First-principles data

Crystal & Functional & Work of separation (WoS) [J m⁻²] \\
\hline
fcc Co(100)/Cr$_3$C$_2$(001) & r2SCAN+rVV10 & 4.50 \\